Simulation summary

When ordered TiTa0.5Nb0.5N2 (P2/m, #10) (pressure: 4 GPa) is calculated with DFT (PBE), the maximum first-shell Nb–neighbour separation r_max is 2.202 Å and the volumetric strain is -1.306 %. We ran DFT (PBE) on NbO8Ti3 (C2/m, #12) (under uniaxial strain of +1.2% in the [100] direction) and found that its maximum first-shell Nb–neighbour separation r_max is 2.027 Å and its mean transverse normal strain is -0.447 %. When ordered Ta0.5Nb0.5As0.25P0.75 (Cm, #8) (-1.2% biaxial strain parallel to (010)) is calculated with DFT (PBEsol), the maximum first-shell Nb–neighbour separation r_max is 2.569 Å and the (010) out-of-plane strain is 1.045 %. When ordered Ta0.75Nb0.25C (Cmmm, #65) (+1% biaxial strain parallel to (001)) is calculated with DFT (PBEsol), the maximum first-shell Nb–neighbour separation r_max is 2.250 Å and the (001) out-of-plane strain is -0.630 %. When ferric niobate (Cmmm, #65) is calculated with DFT (PBEsol) (remark: not the ground state), the maximum first-shell Nb–neighbour separation r_max is 1.994 Å. We ran DFT (PBEsol) on AsNb3P5Ta3 (Cm, #8) (under uniaxial strain of -1.2% in the [001] direction) and found that its maximum first-shell Nb–neighbour separation r_max is 2.577 Å and its mean transverse normal strain is 0.403 %. We ran DFT (PBE) on NbO5Ta (Pmm2, #25) (-2% biaxial strain parallel to (100)) and found that its maximum first-shell Nb–neighbour separation r_max is 2.186 Å and its (100) out-of-plane strain is 1.507 %. When NbSe5Ta (Cmcm, #63) (pressure: 2 GPa) is calculated with DFT (r2SCAN), the maximum first-shell Nb–neighbour separation r_max is 2.461 Å and the volumetric strain is -4.415 %. We ran DFT (r2SCAN) on ordered Ta0.25Nb0.75N (C2/m, #12) (pressure: 2.5 GPa) and found that its maximum first-shell Nb–neighbour separation r_max is 2.356 Å and its volumetric strain is -0.785 %. When Nb2V2CN3 (Cm) (-2% uniaxial strain along [001]) is calculated with DFT (PBE), the maximum first-shell Nb–neighbour separation r_max is 2.243 Å and the mean transverse normal strain is 0.594 %. When ordered NbAs0.5P0.5 (Cc, #9) (+1.6% biaxial strain parallel to (001)) is calculated with DFT (r2SCAN), the maximum first-shell Nb–neighbour separation r_max is 2.667 Å and the (001) out-of-plane strain is -1.534 %. We ran DFT (PBEsol) on CNNb2 (Pmmn, #59) (under uniaxial strain of -1% in the [001] direction) and found that its maximum first-shell Nb–neighbour separation r_max is 2.245 Å and its mean transverse normal strain is 0.292 %. We ran DFT (PBEsol) on NbO8Ti2V (Cmm2, #35) (pressure: 3 GPa) and found that its maximum first-shell Nb–neighbour separation r_max is 1.988 Å and its volumetric strain is -1.282 %. When Ta3Nb3Ga2 (Pmm2) (-2% uniaxial strain along [100]) is calculated with DFT (PBEsol), the maximum first-shell Nb–neighbour separation r_max is 3.181 Å and the mean transverse normal strain is 0.599 %. We ran DFT (PBE) on Al6NbTi (Cmmm, #65) and found that its maximum first-shell Nb–neighbour separation r_max is 2.896 Å. When NaNbO3 (Amm2) (-1% uniaxial strain along [010]) is calculated with DFT (PBEsol), the maximum first-shell Nb–neighbour separation r_max is 2.104 Å and the mean transverse normal strain is 0.291 %.